Computed values

crystal & case & theory & remark & stable charge state at the VBM of GaN [e] & favored charge state under n-type-limit conditions, E$_{F}$ = E$_{C}$ of GaN [e] \\
\hline
Ga vacancy near the interface of SiO$_{2}$ on polar GaN & interface 2: N-polar GaN(000-1) against SiO$_{2}$, site 3.9 Å into GaN with 4 N neighbours & TASK & one site in one model; shallow levels aren't counted; the defect moves or rebonds away from this site & 3 & -3 \\